{"formula": "MoPBr", "sg": "P63mc, No. 186", "case": "atomically thin sheet, 1 monolayer", "xc": "PBE+D3(BJ)", "remark": "doubtful", "EA [eV]": 5.77}
{"formula": "ordered In0.5Ga0.5N", "sg": "P3m1, No. 156", "xc": "PBEsol", "mean atomic volume [Å^3/atom]": 13.3}
{"formula": "GaS", "case": "substitutional As impurity at the S site (As_S) in a sheet, with 25% arsenic and +1.2% equibiaxial strain in the sheet plane", "xc": "AM05", "remark": "doubtful: the moment doesn't fit the electron count, so bands are partly filled on this k-mesh", "cell spin magnetic moment [μ_B]": 0.603, "maximum site-projected spin moment [μ_B]": 0.214}
{"formula": "ordered Sc0.75Al0.25N (010)", "sg": "C2/m, No. 12", "case": "4.6 Å thick", "xc": "r2SCAN+D3(BJ)", "EA [eV]": 3.03}
{"formula": "Al6Ga2PAs7", "sg": "Cm", "xc": "revPBE", "mean atomic volume [Å^3/atom]": 23.7}
{"formula": "In2SeS", "sg": "P3m1", "xc": "PBE+D4", "remark": "doubtful: it includes the strain energy of another functional's geometry", "E_f [eV per atom]": -0.53}
{"formula": "ordered Si0.5Ge0.375Sn0.125", "sg": "P3m1, No. 156", "case": "substitutional Al impurity at the Si site (Al_Si) (next to 4 Si), 25% Al substitution", "xc": "r2SCAN", "electronic density of states near the Fermi level (within about 0.4 eV) [states/eV per atom]": 0.232}
{"formula": "pyrite CuS2", "case": "neutral O interstitial (O_i), 24-atom host supercell, S-rich regime", "xc": "LDA", "remark": "doubtful: it includes the strain energy of another functional's geometry", "formation energy E_f [eV]": -0.82}
{"formula": "In2Ga2AlAs5", "sg": "Cm", "case": "neutral Ga vacancy (site 2 of 2), 30-atom cell, from the pure elements", "xc": "SevenNet-0+D3(BJ) (machine-learned potential)", "formation energy E_f [eV]": 2.01}
{"formula": "orthorhombic MgSiN2", "sg": "Pna21", "case": "(100) surface, 7.9 Å film", "xc": "PBEsol+D3", "remark": "doubtful: it includes the strain energy of another functional's geometry", "γ_surf [J/m2]": 2.43}
{"formula": "α-PbO", "case": "neutral O-site vacancy (V_O), 32-atom host supercell, O-rich regime", "xc": "LDA", "formation energy E_f [eV]": 3.69}
{"formula": "WSiGe (010)", "sg": "Pmmn, No. 59", "case": "4.0 Å thick", "xc": "PBE", "workfunction [eV]": 4.51}
{"formula": "ordered Ga0.5Al0.5P0.5As0.5", "sg": "Pmm2, No. 25", "xc": "WC", "calculated largest eigenvalue gap in the neighborhood of the Fermi level [eV]": 1.141, "calculated E_LUMO − E_HOMO [eV]": 1.141}
{"formula": "Pb2SnI6", "sg": "P-3m1, No. 164", "case": "neutral Cu interstitial (Cu_i), 36-atom cell, μ_i = μ_i(pure element)", "xc": "PBE+D3(BJ)", "formation energy E_f [eV]": 2.13}
{"formula": "LiBeBO3 (010)", "sg": "P-1, No. 2", "case": "11.9 Å thick", "xc": "LAK", "EA [eV]": 1.25}
{"formula": "In (110)", "sg": "Im-3m, No. 229", "case": "7.9 Å thick", "xc": "r2SCAN", "electronic density of states near the Fermi level (within about 0.2 eV) [states/eV per atom]": 0.499}